Q: What does r2SCAN+rVV10 give for a Pca2_1 Hf0.5Zr0.5O2 (100) slab in vacuum (6 cation layers) (polar axis c, Hf and Zr in alternate planes, 1×2 cell, bare, doped with 2 Nd for Hf and 1 O vacancy per 51 Å² cell, dopants in the second cation layer at the face with the lower vacuum level before doping) (remark: not checked against measurements; the doped film is only metastable)?
A: The solution energy of Nd taking up hexagonal Nd2O3 and giving off monoclinic HfO2 is 0.698 eV per Nd and the vacuum-level step of the doped film minus that of the undoped film (each as the originally higher-level face minus the other) is 0.84 eV.